reaction Co(CH2CHCH2)(CO)3(g) + 2 SiH3CH3(g) → CoSi2(s) + 5/2 C2H4(g) + 3 CO(g) + 7/2 H2(g) by ωB97M(2) with measured sublimation enthalpies and rev-vdW-DF2's formation energy of the solid (remark: the same calculation in ωB97M-V missed its lab check) -> reaction enthalpy at 298 K 4.00 eV
reaction TiF4(g) + 11/4 Si3H8(g) → TiSi2(s) + 1/2 SiF2(g) + 3 SiH3F(g) + H2(g) + 11/4 SiH4(g) by ωB97M-V with measured sublimation enthalpies and rev-vdW-DF2's formation energy of the solid (remark: this method missed its lab check) -> reaction enthalpy at 298 K -2.01 eV
process that consumes MoBr4(g) and 3 SiH3Cl(g) to deposit MoSi2(s) and evolve SiBr4(g), 3 H2(g) and 3 HCl(g) by CCSD(T) with measured sublimation enthalpies and rev-vdW-DF2's formation energy of the solid -> reaction enthalpy at 298 K -2.87 eV
reaction 5 TiCpCl3(g) + 3 SiCl4(g) + 16 H2(g) → Ti5Si3(s) + 5 CpH(g) + 27 HCl(g) by ωB97M-V with measured sublimation enthalpies and rev-vdW-DF2's formation energy of the solid (remark: this method missed its lab check) -> reaction enthalpy at 298 K 22.61 eV
reaction MoH2Cp2(g) + 6 O3(g) → Mo(s) + 8 CO2(g) + 2 CO(g) + 6 H2(g) by ωB97M-V with measured sublimation enthalpies (remark: this method missed its lab check) -> reaction enthalpy at 298 K -48.39 eV
the reaction Ti(C6H6)2(g) + 18 H2(g) → Ti(s) + 12 CH4(g) by CCSD(T) with measured sublimation enthalpies -> reaction enthalpy at 298 K -11.01 eV
reaction of gaseous WF6 with 10 SiH3Cl(g) to give solid WSi2, 5 SiCl2(g), 3 SiF2(g) and 15 H2(g) by CCSD(T) with measured sublimation enthalpies and rev-vdW-DF2's formation energy of the solid -> reaction enthalpy at 298 K 4.33 eV
reaction Ir(hfac)(CO)2(g) + 10 O3(g) + 5/2 H2(g) → Ir(s) + 7 CO2(g) + 10 O2(g) + 6 HF(g), hfac: hexafluoroacetylacetonate by ωB97M(2) with measured sublimation enthalpies (remark: the same calculation in ωB97M-V missed its lab check) -> reaction enthalpy at 298 K -43.49 eV
reaction NiCp(NO)(g) + SiCl4(g) + 5 H2(g) → NiSi(s) + CpH(g) + 4 HCl(g) + NH3(g) + H2O(g) by ωB97M(2) with measured sublimation enthalpies and rev-vdW-DF2's formation energy of the solid (remark: the same calculation in ωB97M-V missed its lab check) -> reaction enthalpy at 298 K -0.74 eV
the reaction Ru(Me-amd)2(CO)2(g) + 1/2 CH3OH(g) → Ru(s) + 4 HCN(g) + 5/2 CO(g) + 4 CH4(g), Me-amd: N,N'-dimethylacetamidinate by ωB97M-V with measured sublimation enthalpies (remark: this method missed its lab check) -> reaction enthalpy at 298 K 3.22 eV
the reaction 5 MoO2Cl2(g) + 11/2 SiH3CH3(g) → Mo5Si3(s) + 5/2 SiCl4(g) + 11/2 CO(g) + 33/2 H2(g) + 9/4 O2(g) by ωB97M(2) with measured sublimation enthalpies and rev-vdW-DF2's formation energy of the solid (remark: the same calculation in ωB97M-V missed its lab check) -> reaction enthalpy at 298 K 9.54 eV
reaction Ni(acac)2(g) + 21/5 chd(g) → Ni(s) + 21/5 C6H6(g) + 3 C2H4(g) + 4 CO(g) + 26/5 H2(g), acac: acetylacetonate, chd: 1,3-cyclohexadiene by CCSD(T) with measured sublimation enthalpies -> reaction enthalpy at 298 K 3.75 eV
reaction Ti(C6H6)2(gas) + 1/2 Si2H6(gas) ⟶ TiSi(solid) + 2 C6H6(gas) + 3/2 H2(gas) by ωB97M(2) with measured sublimation enthalpies and rev-vdW-DF2's formation energy of the solid (remark: the same calculation in ωB97M-V missed its lab check) -> reaction enthalpy at 298 K -1.86 eV
the reaction 1/2 [ScI3]2(g) + 5/2 SiH4(g) → ScSi(s) + 3/2 SiI2(g) + 5 H2(g) by ωB97M(2) with measured sublimation enthalpies and rev-vdW-DF2's formation energy of the solid (remark: the same calculation in ωB97M-V missed its lab check) -> reaction enthalpy at 298 K 3.26 eV
the reaction 2 Ni(EtCp)2(g) + SiH2I2(g) → Ni2Si(s) + 4 cyclo[C(CHCH3)CHCHCHCH](g) + 3 H2(g) + I2(g) by ωB97M-V with measured sublimation enthalpies and rev-vdW-DF2's formation energy of the solid (remark: this method missed its lab check) -> reaction enthalpy at 298 K 2.80 eV
the reaction Rh(Me-amd)(CO)2(g) + AlH3(N(CH3)3)(g) → Rh(s) + AlH2(Me-amd)(g) + N(CH3)3(g) + 2 CO(g) + 1/2 H2(g), Me-amd: N,N'-dimethylacetamidinate by ωB97M(2) with measured sublimation enthalpies (remark: the same calculation in ωB97M-V missed its lab check) -> reaction enthalpy at 298 K -0.08 eV